First-principles data

| crystal | space group | theory | volume [A^3/atom] |
|---|---|---|---|
| HfRb₂O₃ | Pnma | r2SCAN0 | 23 |